Calculated properties

SevenNet-0 (machine-learned potential) predicts that Hf2Co (space group I4/mcm) (on the lattice of Ta2Co) has a bulk elastic modulus of 208 GPa.
MACE-MPA-0 (machine-learned potential) gives SrMnWO6 (space group P312) a bulk elastic modulus of 87 GPa.
Stillinger-Weber (force field) gives HgCd3SSe3 (space group P3m1, No. 156) a bulk elastic modulus of 56 GPa.
PBEsol+U predicts that delafossite CuScO2 (space group R-3m) has a bulk elastic modulus of 145 GPa.
MACE-MPA-0 (machine-learned potential) gives the Mn-Ir compound Mn5Ir (space group Cmmm, No. 65) a bulk elastic modulus of 152 GPa.
PBEsol gives the W-Mo-Ru compound W3Mo2Ru5 (space group P4/mmm, No. 123) a bulk elastic modulus of 319 GPa.
PBEsol gives the Zr-Ti-Ag compound Zr2Ti2Ag (space group Cmmm, No. 65) a bulk elastic modulus of 109 GPa.
MACE-MPA-0 (machine-learned potential) gives Sc3WHf3N8 (scandium tungsten hafnium nitride) (space group R-3m, No. 166) a bulk elastic modulus of 211 GPa.